Computed values

r²SCAN predicts that Al4Cu3Ni in P4/mmm has an elastic constant C11 of 173 GPa, an elastic constant C12 of 137 GPa, an elastic constant C13 of 136 GPa, an elastic constant C33 of 165 GPa, an elastic constant C44 of 111 GPa and an elastic constant C66 of 104 GPa. r²SCAN gives NiCoP in P4/nmm a Co 3d PDOS per atom integrated over occupied states of 8.0, an occupied Co 3d band center relative to the Fermi level of -1.83 eV, a Ni 3d PDOS per atom integrated over occupied states of 8.8, an occupied Ni 3d band center relative to the Fermi level of -2.83 eV, a P 3p PDOS per atom integrated over occupied states of 3.7 and an occupied P 3p band center relative to the Fermi level of -5.87 eV. r²SCAN+rVV10 gives the 121Sb Mössbauer spectrum of Ca6PtSb2 in P-62m a δ_IS (Sb, rel. to InSb) of 1.47 mm/s, an e²qQ for Sb of 0.26 mm/s, an electric field gradient V_zz at Sb of -0.59 ×10²¹ V/m² and an electric field gradient asymmetry η at the antimony nucleus of 0.00. r²SCAN predicts that Zr3AuC2 in P63/mmc has a local magnetic moment on Au of 0.05 μ_B.